Simulation summary

r2SCAN run on cubic Rh in Fm3̄m, cubic, cleavage along a (111) plane doped with Re at Rh sites, 4.0 Re atoms/nm² (1 per 4 primitive surface cells), charge-neutral supercell, cleaved between atomic layers 2.19 Å apart (remark: not checked against measurements; r2SCAN probably overstates the clean faces' magnetism) finished: relaxed cleavage energy (sum over both faces) = 4.87 J/m^2
PBEsol run on cubic Fe in Im3̄m, cubic, (110) cleavage through a layer of interstitial H, 4.55 H atoms/nm² (1 per 4 primitive surface cells), charge-neutral supercell, cleaved between atomic layers 1.97 Å apart (remark: not checked against measurements) finished: relaxed cleavage energy (sum over both faces) = 5.11 J/m^2
PBEsol on rescaled r2SCAN geometries run on cubic BeSe in F4̄3m, cubic, cleavage fracture on (100) planes, 5.17 Å × 5.17 Å simulation cell, separated along a stepped cut (remark: not checked against measurements; may depend on the slab's thickness) finished: relaxed cleavage energy (sum over both faces, most stable structure found in r2SCAN) = 2.02 J/m^2
r2SCAN+rVV10 on r2SCAN geometries run on Cu in Fm-3m, cleavage through a sheet of Al on Cu sites in the (100) plane, 3.92 Al per nm² or 1 per 4 primitive cells of the plane, neutral cell, cut between atomic planes 1.79 Å apart (remark: not checked against measurements) finished: relaxed cleavage energy (sum over both faces) = 3.97 J/m^2
r2SCAN+rVV10 on r2SCAN geometries run on cubic ZrN in Fm3̄m, cubic, cleavage fracture on (110) planes, separated between two adjacent mixed Zr–N layers, originally 1.62 Å apart (remark: not checked against measurements; r2SCAN probably overstates the clean faces' magnetism) finished: relaxed cleavage energy (sum over both faces, 1×1 cell) = 6.04 J/m^2, unrelaxed cleavage energy (total for both faces) = 6.57 J/m^2, rigid-block cohesive strength estimated at the separation of maximum traction in r2SCAN = 42.1 GPa
HSE06 on r2SCAN geometries run on cubic MgAl₂O₄ in Fd3̄m, cubic, cleavage fracture on (111) planes, spinel structure, a corrugated cut whose sides interlock by 0.65 Å, with Mg outermost on one side and O on the other (remark: not checked against measurements; may depend on the slab's thickness) finished: relaxed cleavage energy (sum over both faces, 1×1 cell) = 5.37 J/m^2
RPBE on rescaled r2SCAN geometries run on V in Im-3m, cleavage on the (100) plane, cut between atomic planes 1.49 Å apart (remark: not checked against measurements; may be of another magnetic state) finished: relaxed cleavage energy (sum over both faces, 1×1 cell) = 4.45 J/m^2, unrelaxed cleavage energy (total for both faces) = 4.82 J/m^2, rigid-block cohesive strength estimated at the separation of maximum traction in r2SCAN = 24.8 GPa
r2SCAN run on cubic AlP in F4̄3m, cubic, cleavage fracture on (111) planes, stepped fracture surface, in-plane cell vectors of 7.74 and 7.74 Å at 60° to each other (remark: not checked against measurements; may depend on the slab's thickness) finished: relaxed cleavage energy (sum over both faces, most stable structure found in r2SCAN) = 2.43 J/m^2
r2SCAN+rVV10 on r2SCAN geometries run on orthorhombic PtSi in Pnma, orthorhombic, cleavage fracture on (001) planes, MnP-type, lattice setting b < a < c, Si outermost on both faces, cleavage between layers 0.98 Å apart, reconstructed cell 5.61 by 7.22 Å (remark: not checked against measurements; in r2SCAN the structure is unstable, or nearly so, even before it's strained) finished: relaxed cleavage energy (sum over both faces, most stable structure found in r2SCAN) = 3.38 J/m^2
r2SCAN+rVV10 on r2SCAN geometries run on cubic Ir in Fm3̄m, cubic, cleavage along a (111) plane doped with Mo at Ir sites, 3.91 Mo atoms/nm² (1 per 4 primitive surface cells), charge-neutral supercell, cleaved between atomic layers 2.22 Å apart (remark: not checked against measurements) finished: relaxed cleavage energy (sum over both faces) = 6.10 J/m^2
r2SCAN+rVV10 on r2SCAN geometries run on cubic PbTe in Fm3̄m, cubic, cleavage fracture on (110) planes, separated between two adjacent mixed Pb–Te layers, originally 2.31 Å apart (remark: not checked against measurements; may depend on the slab's thickness) finished: relaxed cleavage energy (sum over both faces, 1×1 cell) = 1.016 J/m^2
r2SCAN run on orthorhombic TiSi in Pnma, orthorhombic, cleavage fracture on (011) planes, FeB-type, b < c < a, cut at an interlayer spacing of 0.62 Å, symmetric Si termination (remark: not checked against measurements; r2SCAN probably overstates the clean faces' magnetism) finished: relaxed cleavage energy (sum over both faces, 1×1 cell) = 4.35 J/m^2, unrelaxed cleavage energy (total for both faces) = 4.51 J/m^2, critical cleavage stress σc for rigid separation = 33.2 GPa, displacement jump at peak traction = 0.65 angstrom, unrelaxed cleavage energy per broken bond = 0.81 eV
r2SCAN+rVV10 on r2SCAN geometries run on hexagonal AlN in P6₃mc, hexagonal, cleavage fracture on (101̄1) planes, wurtzite, cleaved between planes 0.39 Å apart, Al-terminated on both faces (remark: not checked against measurements; may depend on the slab's thickness) finished: relaxed cleavage energy (sum over both faces, 1×1 cell) = 7.29 J/m^2, unrelaxed cleavage energy (total for both faces) = 9.03 J/m^2
PBEsol on rescaled r2SCAN geometries run on cubic CoAl in Pm3̄m, cubic, cleavage fracture on (111) planes, split across an interplanar gap of 0.81 Å, exposing aluminum on one face and cobalt on the opposite face (remark: not checked against measurements) finished: relaxed cleavage energy (sum over both faces, 1×1 cell) = 5.99 J/m^2
r2SCAN run on Ru in P63/mmc, cleavage through a sheet of Sn on Ru sites in the (0001) plane, 3.95 Sn per nm² or 1 per 4 primitive cells of the plane, neutral cell, cut between atomic planes 2.13 Å apart (remark: not checked against measurements; r2SCAN probably overstates the clean faces' magnetism) finished: relaxed cleavage energy (sum over both faces) = 4.29 J/m^2
PBEsol on rescaled r2SCAN geometries run on InP in F-43m, cleavage on the (111) plane, cut between atomic planes 2.56 Å apart, with In outermost on one side and P on the other (remark: not checked against measurements; may depend on the slab's thickness) finished: relaxed cleavage energy (sum over both faces, 1×1 cell) = 2.55 J/m^2, unrelaxed cleavage energy (total for both faces) = 2.58 J/m^2